DFT results

crystal, space group, system, method, result, measured
AgNiBr3, "R-3, No. 148", -, r2SCAN+rVV10, ρ_calc 5.70 g cm⁻³; energy relative to competing phases 47 meV atom⁻¹; cohesive energy per atom 3.05 eV/atom, -
K4SeS2, "R-3m, No. 166", -, r2SCAN+rVV10, ρ_calc 2.29 g cm⁻³; energy relative to competing phases 54 meV atom⁻¹; cohesive energy per atom 2.93 eV/atom, -
barium thorate, "I4/mmm, No. 139", -, DFT-r2SCAN, ρ_calc 7.49 g cm⁻³; energy relative to competing phases 41 meV atom⁻¹; cohesive energy per atom 6.90 eV/atom, BaThO3 (perovskite type): density 7.68 g/cm³ (X-ray cell volume)
Mn2PdO4, "Imma, No. 74", -, DFT-r2SCAN, ρ_calc 5.89 g cm⁻³; energy relative to competing phases 261 meV atom⁻¹; cohesive energy per atom 4.59 eV/atom; N(EF) 0.13 per eV per atom, -
HgRe2O8, P-3, -, r2SCAN+rVV10, ρ_calc 6.13 g cm⁻³; cohesive energy per atom 5.06 eV/atom, HgRe2O8 (phase not stated): density 6.95 g/cm³
V2W2GeC3, "P-6m2, No. 187", spin polarisation off, DFT-r2SCAN, ρ_calc 10.82 g cm⁻³; cohesive energy per atom 6.73 eV/atom; N(EF) 0.206 per eV per atom, -
Fe3CoAl2, "P-3m1, No. 164", -, DFT-r2SCAN, ρ_calc 6.51 g cm⁻³; cohesive energy per atom 4.53 eV/atom; N(EF) 0.646 per eV per atom, -
Ca2LaMn2O7, "I4mm, No. 107", -, r2SCAN+U, ρ_calc 5.11 g cm⁻³; energy relative to competing phases 47 meV atom⁻¹; N(EF) 0.08 per eV per atom, -
Nd4Fe3O12, "R-3, No. 148", -, r2SCAN+U, ρ_calc 7.09 g cm⁻³; energy relative to competing phases 67 meV atom⁻¹; N(EF) 0.21 per eV per atom, -
Li5Hg2As3Se12, "I-4, No. 82", -, DFT-r2SCAN, ρ_calc 4.81 g cm⁻³; cohesive energy per atom 2.72 eV/atom, -
aluminum phosphate, "I-43m, No. 217", -, DFT-r2SCAN, ρ_calc 1.61 g cm⁻³; energy relative to competing phases 26 meV atom⁻¹; cohesive energy per atom 5.89 eV/atom, AlPO4 (phase not stated): density 2.57 g/cm³ (single crystal)
Ba3Ir2O9, R-3m, -, r2SCAN+rVV10, ρ_calc 8.11 g cm⁻³; cohesive energy per atom 5.36 eV/atom, -
LiMnRe3O12, R3, -, r2SCAN+U, ρ_calc 4.05 g cm⁻³; energy relative to competing phases 22 meV atom⁻¹, -
Ba2TbO3I, P4/nmm, -, r2SCAN+rVV10, ρ_calc 6.34 g cm⁻³; energy relative to competing phases 24 meV atom⁻¹, -
RbBaPS4, "Pnma, No. 62", -, r2SCAN+rVV10, ρ_calc 3.29 g cm⁻³; energy relative to competing phases -28 meV atom⁻¹; cohesive energy per atom 4.13 eV/atom, -
KAg2F4, I4/mmm, -, DFT-r2SCAN, ρ_calc 4.64 g cm⁻³; energy relative to competing phases 65 meV atom⁻¹; cohesive energy per atom 3.17 eV/atom; N(EF) 0.18 per eV per atom, -
Li2AuF5, "I4/m, No. 87", -, DFT-r2SCAN, ρ_calc 4.66 g cm⁻³; cohesive energy per atom 3.53 eV/atom, -
Ca2Pd3Be, R-3m, -, DFT-r2SCAN, ρ_calc 6.42 g cm⁻³; energy relative to competing phases 19 meV atom⁻¹; cohesive energy per atom 3.99 eV/atom; N(EF) 0.28 per eV per atom, -
Fe3CrO6, Cmc21, -, r2SCAN+U, ρ_calc 4.97 g cm⁻³; energy relative to competing phases 64 meV atom⁻¹, -
Hf2Ti3S2, "C2/m, No. 12", -, DFT-r2SCAN, ρ_calc 8.10 g cm⁻³; energy relative to competing phases 128 meV atom⁻¹; cohesive energy per atom 5.58 eV/atom; N(EF) 0.68 per eV per atom, -
manganese(III) chloride, "C2/m, No. 12", -, r2SCAN+U, ρ_calc 2.70 g cm⁻³; energy relative to competing phases -20 meV atom⁻¹, -
CsSiCl3, "R3m, No. 160", -, DFT-r2SCAN, ρ_calc 2.69 g cm⁻³; cohesive energy per atom 3.31 eV/atom, -
Cs2KAuSe2, "Ibam, No. 72", -, DFT-PBEsol, ρ_calc 5.15 g cm⁻³, -
Rb3BP2, "C2/c, No. 15", -, r2SCAN+rVV10, ρ_calc 2.85 g cm⁻³; energy relative to competing phases 59 meV atom⁻¹; cohesive energy per atom 3.13 eV/atom, -
Cs5Nb2S4Br9, "Immm, No. 71", -, DFT-PBE, ρ_calc 3.80 g cm⁻³; energy relative to competing phases -14 meV atom⁻¹; cohesive energy per atom 3.47 eV/atom, -
CoCr2O7, "Cmcm, No. 63", -, r2SCAN+U, ρ_calc 2.80 g cm⁻³; energy relative to competing phases 14 meV atom⁻¹, -
LaMnCuGe2, "I-4m2, No. 119", -, DFT-r2SCAN, ρ_calc 7.06 g cm⁻³; energy relative to competing phases 20 meV atom⁻¹; cohesive energy per atom 4.37 eV/atom; N(EF) 0.39 per eV per atom, -
CdZn(OH)4, "Pc, No. 7", -, r2SCAN+D4, ρ_calc 4.59 g cm⁻³; energy relative to competing phases 34 meV atom⁻¹, -
iron(II) fluoride, "P2/m, No. 10", -, r2SCAN+U, ρ_calc 4.22 g cm⁻³; energy relative to competing phases 52 meV atom⁻¹, "FeF2 (rutile, P42/mnm): density 4.28 g/cm³"
CoMn2Fe3O8, "P-1, No. 2", -, DFT-r2SCAN, ρ_calc 5.23 g cm⁻³; energy relative to competing phases -4 meV atom⁻¹; cohesive energy per atom 5.17 eV/atom; N(EF) 0.10 per eV per atom, -
CsRuO3, "P63/mmc, No. 194", -, r2SCAN+rVV10, ρ_calc 5.37 g cm⁻³; energy relative to competing phases 6 meV atom⁻¹; cohesive energy per atom 4.64 eV/atom, -
NaZnP, "F-43m, No. 216", -, DFT-PBE, ρ_calc 3.42 g cm⁻³; energy relative to competing phases 176 meV atom⁻¹; cohesive energy per atom 2.16 eV/atom, -